First-principles data

formula & space group & case & functional & remark & result \\
\hline
wurtzite AlN with Mg on 8.33% of the cation sites and Ti on 8.33% of the cation sites & - & (0001) film at -1% biaxial strain, one quasi-random Al40Mg4Ti4N48 cell, uniform polarization reversal through the layered hexagonal structure & DFT (r2SCAN) & not checked against measurements & ferroelectric switching barrier 400.5 meV per formula unit; relative energy of the reversed state (initial state = 0, dopants not redistributed) 5.8 meV per formula unit; Psp (half the switching charge along c) 134.0 μC/cm² \\
atomic Cl adsorbed on Si-terminated NiSi2(111) precovered with 10.4 Si per nm² & - & 1.15 nm² cell & rev-vdW-DF2 & this method missed its lab check on clean surfaces & energy of adsorption (negative = exothermic) -3.74 eV; change in E_ads with respect to the pristine surface (positive = less strongly bound) -0.16 eV \\
Si–Co–Si-terminated CoSi₂(111) dosed from the pristine state to 0.9 adsorbed Cl per nm² & - & reaction 1/2 Cl2(g) → Cl(surface), simulation cell with a 1.10 nm² cross-section parallel to the surface & rev-vdW-DF2//r2SCAN+rVV10 & not checked against measurements & average reaction energy from zero to this coverage -1.85 eV \\
Ru(0001), with a quarter layer of O in hcp hollows (2×2) & - & C atom (in C4H11NSi; bonded to 2 H, N and C; one of 2 alike) of reacted SiH3(NEt2) (split into C4H11NSi (on O and Ru) and 2 × H (on Ru)), coverage 0.99 per nm² & r2SCAN on r2SCAN+rVV10 geometries & other products may be lower & Q_Bader of C (ground state) 0.29 e; Bader charge on core-ionised C, counting the hole's positive charge -0.76 e; ΔN_Bader of the adsorbate (core-hole state minus ground state, overestimates charge transfer) 0.48; peak-to-peak variation of the initial-state carbon 1s shift among like atoms 0.12 eV \\
BH₃ on Mo(110) with 6.2 preadsorbed I atoms per nm² & - & 1.12 nm² of surface per periodic cell & rev-vdW-DF2 & - & smallest bond length between B of the adsorbate and Mo of the surface 2.28 angstrom; smallest bond length between H of the adsorbate and Mo of the surface 1.85 angstrom; d_max(B-H) within the adsorbate 1.30 angstrom \\
non-crystalline In–Ga–Zn oxide with [In]:[Ga]:[Zn] = 3:1:1 & - & O atom (bonded to 4 In at 2.13 to 2.59 Å), no defects, quench #8 & HSE06 on r2SCAN geometries & such values missed their lab check; a learned potential made the glass & ¹⁷O quadrupolar coupling constant C_Q 4.53 MHz \\
amorphous In-Ga-Zn oxide (In:Ga:Zn = 4:1:1) & - & O atom (bonded to 2 In, 1 Ga and 1 Zn at 1.85 to 2.39 Å), defect-free, quenched sample 5 & HSE06 on r2SCAN geometries & such values missed their lab check; a learned potential made the glass & ¹⁷O quadrupolar coupling constant C_Q 4.15 MHz \\
La–Y co-doped polar o-phase HfO₂ (Pca2_1) with La on 3.12% and Y on 3.12% of cation sites, compensated by vacancies on 1.56% of O sites & - & zero stress, single Hf₃₀LaYO₆₃ SQS cell, homogeneous polarization switching with polar and spacer layers interchanged & HSE06 on r2SCAN+rVV10 geometries & another path to the same state is lower & calculated energy gap (at the transition state) 5.12 eV \\
amorphous GaZnO_x (Ga/Zn = 5/1) & - & O atom (neighbours Ga at 1.84 Å (which has 4 O), Ga at 1.89 Å (4 O), Ga at 1.96 Å (4 O); 1.68 Å from the defect) at an O vacancy holding two H (charge 0; as two H on metals; the missing O was bonded to 3 Ga; nearest metals Ga at 1.7 Å, Ga at 1.9 Å, Ga at 2.0 Å, Ga at 3.2 Å and Zn at 3.2 Å) & DFT (r2SCAN) & not checked against measurements; a learned potential made the glass; includes a lasting rearrangement of the glass; with the core hole its sign may differ & initial-state ΔBE(O 1s) vs. the O mean in the defect-free film 1.12 eV; ΔEB(O 1s, initial state) with respect to the same site in the defect-free cell 1.74 eV \\
C-type yttrium oxide & - & calcium replacing yttrium neighboring germanium replacing yttrium, most stable configuration of each charge state & DFT (r2SCAN) & not checked against measurements & relaxation volume for q = +2, EF at the VBM -3.7 Å³; relaxation volume (charge state +2, electron reservoir at the CBM) 5.0 Å³ \\
monoclinic HfO2 & P21/c & Zr on Hf's site next to a vacancy of O, charge -1, spin 1/2, on the O site with 4 Hf at a mean 2.20 Å, about C1 symmetry, nucleus: Hf with 6 O at 2.05 to 2.25 Å, 3.36 Å from the atom with the most spin & DD-PBE0 on HSE06 geometries & - & ∫(ρ↑ − ρ↓) dV over the atom's Voronoi cell 0.070 electrons \\
an extra Co atom in amorphous Nb2O5 & - & mean over cells' lowest sites & DD-PBE0 on r2SCAN geometries & not checked against measurements; a learned potential made the glass & E(3+/2+) - E_VBM 1.78 eV \\
bare (11̄02)-oriented α-Al₂O₃ substrate & - & ordered monolayer of the alcohol C18H38O (R-OH → RO* + H*, R = octadecyl, H* on a surface anion), 2.74 molecules/nm², 2 per cell & optB88-vdW on rev-vdW-DF2 geometries & not checked against measurements & reaction energy per molecule relative to the uncoated surface and gas-phase molecules (negative = favorable) -3.83 eV \\
amorphous InGaO_x (In/Ga = 3/1) & - & In atom (neighbours O at 2.07, 2.09, 2.11 and 2.12 Å; nearest metal In at 3.11 Å; 2.48 Å from the defect) at an O vacancy (charge +2; the missing O was bonded to 3 In; nearest metals In at 2.5 Å, In at 2.6 Å, In at 2.9 Å, Ga at 3.1 Å and In at 3.2 Å) & DFT (r2SCAN) & such values missed their lab check, which had only other elements; a learned potential made the glass; includes a lasting rearrangement of the glass & indium-115 quadrupolar coupling C_Q -241 MHz; asymmetry ηQ of the quadrupole coupling tensor 0.72 \\
H-terminated diamond(001)-(2×1) & - & reaction Cl(g) + H* → HCl(g) (abstraction by a radical) at a surface C atom, cell cross-section 1.01 nm² parallel to the surface & r2SCAN+rVV10 & this method missed its lab check on barriers; no saddle was found & activation barrier from the adsorbed state 0.86 eV \\
zinc telluride & - & rhodium replacing zinc & r2SCAN+rVV10 with HSE06 band edges & - & zero-phonon energy for hole capture at a centre of charge -1 1.24 eV; Franck–Condon relaxation energy on hole trapping by the -1 charge state 0.27 eV; average phonon energy ⟨ħω⟩ for hole trapping at a defect of charge -1 14 meV; Huang–Rhys factor S (lower bound, hole capture, q = -1) 18.9; classical barrier for nonradiative hole capture in charge state -1 0.88 eV; spectral width of the emission at T = 300 K (h⁺ capture, initial q = -1) 0.28 eV \\
α-cristobalite SiO₂(101) with 4.9 NH₂ per 100 Å² & - & etch step (*O)3Si(NH2) + HF(g) + H2O(g) → (*O)2SiF(NH2) + *OH + H2O(g) (HF breaking the Si-O back bond, with H2O as the proton's relay), computational cell spanning 1.63 nm² in the surface plane & r2SCAN+rVV10 & not checked against measurements; the surface is metastable, as it has a lower form & coadsorption energy E_coads of both reactant molecules (negative = bound) -1.37 eV; reaction energy from separated reactants to separated products 0.40 eV; ΔE on going from isolated reactants to isolated products at the preferred site among those tested -0.58 eV; E(adsorbed products) − E(separated reactants) -0.28 eV \\
4H-SiC & P63mc & Si on C's site next to Ti on Si's site, 4H polytype, charge +3, Cs symmetry, local vibrational mode: the highest of 6, in a phonon gap & PBEsol at r2SCAN's lattice & its lab check passed, but had no case like this; the ground state's spin is unsure & ω_harm 716 cm-1 \\
C & Fd-3m & Al on C's site next to Si on C's site, in its lowest form at each charge & hybrid DFT (HSE06) & the pair may not be bound & hydrostatic strain-induced shift in formation energy for charge state q = -1 at ΔV/V = -1.5%, with EF at the valence band maximum 858 meV; hydrostatic strain-induced shift in formation energy for charge state q = -1 at ΔV/V = +1.5%, with EF at the valence band maximum -842 meV; formation energy shift for q = -1 at EF = EV under -2% in-plane biaxial strain on (001), energetically preferred orientation 1862 meV; formation energy shift for q = -1 at EF = EV under +2% in-plane biaxial strain on (001), energetically preferred orientation -2230 meV; ΔE_form (-1% strain, uniaxial stress ∥ [110], q = -1, EF at VBM, most stable orientation) 410 meV; ΔE_form (+1% strain, uniaxial stress ∥ [110], q = -1, EF at VBM, most stable orientation) -586 meV \\
single Sn atom adsorbed on the Cl-passivated Si(100)-2×1 surface with one Cl per dimer atom & - & - & transition-state theory on r2SCAN+rVV10 & this method missed its lab check on barriers; the adatom is metastable, as it's lower once it enters or rearranges the surface; may depend on the cell and k-mesh & single-path hopping rate in the most favorable direction at 25 °C 2.1 s⁻¹; single-path hopping rate in the most favorable direction at 100 °C 510 s⁻¹; single-path hopping rate in the most favorable direction at 250 °C 260000 s⁻¹; single-path hopping rate in the most favorable direction at 400 °C 8.4e+06 s⁻¹ \\
zirconium disilicide & Cmcm, No. 63 & fluorine in an interstitial position, lowest-energy site, F coordinated by 1 Si and 1 Zr, F from HF with H₂ as by-product & PBEsol on rescaled r2SCAN geometries & not checked against measurements & energy of solution ΔE_sol (ZPE not included) 2.35 eV; ZPE-corrected solution energy (ZPE from r2SCAN) 2.30 eV \\
surface decomposition of CH₃CHCH₂N(CH₃)CH₃* to CH₃N(CH₃)CH₂CHCH₂* + H* on the Al termination of Ni₂Al₃(101̄1) & - & - & optB88-vdW//rev-vdW-DF2 & the same calculation in rev-vdW-DF2 missed its lab check; the barrier may be too low, as DFT didn't follow the whole path & energy barrier for the surface reaction from the adsorbed initial state 1.51 eV \\
gaseous WOCl4(NHMe2) & - & name: tetrachloro(dimethylamine)oxotungsten & G0W0@ωB97X-D3(BJ)//ωB97X-D3(BJ) & not checked against measurements & ionisation energy of occupied level 7, counted from the highest, degenerate levels grouped 12.9 eV; ionisation energy of occupied level 8, counted from the highest, degenerate levels grouped 14.0 eV; ionisation energy of occupied level 9, counted from the highest, degenerate levels grouped 14.1 eV; ionisation energy of occupied level 10, counted from the highest, degenerate levels grouped 14.4 eV; ionisation energy of occupied level 11, counted from the highest, degenerate levels grouped 14.5 eV; ionisation energy of occupied level 12, counted from the highest, degenerate levels grouped 14.6 eV \\
Nb(CH₃)₃Cl₂(ads) → Nb(CH₂)(CH₃)₂Cl₂(ads) + H(ads) on NbSi₂(101̄2) (Si termination, Cl precoverage 7.8 nm⁻²) & - & 1.53 nm² of surface per periodic cell & harmonic transition-state theory on rev-vdW-DF2 & this method missed its lab check on clean surfaces' barriers; the layer has a lower arrangement that the search missed; the surface itself rearranges; the layer rearranges into a higher form than its reference, and a lower one may exist; may be too fast, as any rise to the separated fragments isn't counted & log₁₀ of the reaction probability per gas-surface collision at 300 °C, without blocking by the layer -19.7 \\
bare (110) surface of rutile TiO₂ & - & C atom (in C2H6N; bonded to 3 H and N; one of 2 alike) of reacted Hf(NMe2)4 (split into C6H18HfN3 (on O and Ti) and C2H6N (on Ti)), surface coverage 0.87 nm⁻² & r2SCAN+rVV10 & other products may be lower & shortest C–H bond length 1.09 angstrom; largest bonded C–H distance 1.10 angstrom; C–N bond length 1.45 angstrom; z − z(top heavy atom of the adsorbate-free surface) 1.8 angstrom \\
non-crystalline In–Ga–Zn oxide with [In]:[Ga]:[Zn] = 1:2:1 & - & Zn atom (bonded to 5 O; 3.26 Å from the defect) at an O vacancy (charge +2; the missing O was bonded to 1 In, 1 Ga and 1 Zn; nearest metals Zn at 2.5 Å, In at 2.8 Å, Ga at 2.9 Å, Ga at 3.2 Å and Zn at 3.3 Å) & DFT (r2SCAN) & such values missed their lab check; a learned potential made the glass & C_Q (e²qQ/h) of ⁶⁷Zn 21.7 MHz; asymmetry ηQ of the quadrupole coupling tensor 0.48 \\
freestanding Hf₀.₅Zr₀.₅O₂ membrane with (111) faces and 5 cation layers, derived from the centrosymmetric Pbcn polymorph & - & -1.5% equibiaxial strain, adsorbate-free, plane-by-plane Hf/Zr alternation, hkl relative to a 4.9 × 5.7 × 5.2 Å cell & r2SCAN on r2SCAN+rVV10 geometries & not checked against measurements; it may have no barrier to the lower form; only metastable & surface energy σ (mean of both faces, relative to the equally strained crystal) 1.46 J/m2; total energy minus that of the strain-free bulk P21/c structure 557.2 meV per cation; E_vac at the face with positive polarisation charge referenced to E_vac at the face with negative polarisation charge 0.11 eV \\
NHN* → N₂* + H* on Rh(100) & - & - & optB88-vdW//rev-vdW-DF2 & not checked against measurements & surface reaction energy ΔE, each adsorbate in its own cell -0.32 eV \\
bare Cu(111) surface & - & band of the antisymmetric C-H stretch of CH3 bonded to Si (6 modes per cell) at the reacting site after the step SiMe3(NMe2) → SiMe3* + NMe2*, cell covering 0.9 square nanometres & DFT-PBEsol & the product may have lower forms & mean bond length ⟨r⟩ of the stretching bonds 1.105 angstrom \\
gas-phase ion-pair formation e⁻ + La(SiMe3)Cl2 → La(SiMe3)Cl⁺ (rearranged) + Cl⁻ + e⁻ & - & - & PBE0-D3(BJ)//ωB97X-D3(BJ) & not checked against measurements & thermochemical threshold Eth(0 K) 7.01 eV \\
rhodium silicide & Pnma, No. 62 & vanadium diffusing by the vacancy mechanism, Rh-site species + V_Rh pair, cell setting with b < a < c & DFT (r2SCAN) & this method missed its lab check; an upper bound & activation energy of diffusion at a fixed vacancy concentration 2.76 eV \\
wurtzite-phase GaN(0001) capacitor with LaO-terminated LaNiO₃(001) top and bottom electrodes shorted together & - & 8 cation planes thick, cubic perovskite LaNiO3 strained to fit the film, single domain, at the interface that the polarization points toward & r2SCAN+rVV10 & not checked against measurements; an electrode reconstructed; an interface reacted & interface distance d from the film's terminal cations to the electrode's first atomic layer 2.52 angstrom; first-layer buckling of the electrode 1.32 angstrom; Bader charge per unit area of the electrode half nearer the interface -2.07 e/nm²; average net charge on the film's outermost nitrogen atoms from Bader analysis -1.60 e; greatest out-of-plane protrusion of the film's N atoms past its interfacial cation layer -0.53 angstrom \\